| Formula | Space group | System | Method | Remark | Volume [Å³/atom] |
|---|---|---|---|---|---|
| Ag1 Al1 Cu1 Pt1 | No. 47 | - | EAM (force field) | doubtful: it relaxed to a cell whose proportions differ from the given one's by over 8% | 15 |
| Mo1 Si4 W1 | No. 3 | -3% isotropic strain within the (001) plane | PBEsol | - | 13 |
| Si8 Ti3 V1 | No. 38 | - | r2SCAN | - | 14 |
| MgAl2HfO6 | P-3m1 | - | r2SCAN | - | 10 |
| Al5 Ta3 | No. 47 | -1.2% isotropic strain within the (010) plane | r2SCAN | - | 16 |
| Co1 Pt1 Ru2 Si8 | No. 160 | - | PBEsol | - | 14 |
| Al1 In2 N5 Sc2 | No. 12 | under uniaxial strain of +0.75% in the [010] direction | r2SCAN | - | 11 |
| I2 P1 Rb5 | No. 123 | P = 2 GPa | PET-OMAD-S+D3(BJ) (machine-learned potential) | - | 42 |